Computed values

a-InGaZnO<sub>4</sub> (cooling rate 3 K/ps), In atom (bonded to 6 O; 3.57 Å from the defect) at an O vacancy (charge 0; the missing O was bonded to 2 In and 1 Ga; nearest metals Ga at 1.6 Å, In at 1.8 Å, In at 2.4 Å, Ga at 3.3 Å and Zn at 3.4 Å) / r²SCAN (remark: not checked against measurements; a learned potential made the glass; with the core hole its sign may differ) / In 1s binding energy shift in the initial-state approximation, relative to the In mean in the pristine film: -0.10 eV / In 1s BE shift (initial state only, same atom, defective minus pristine): 0.02 eV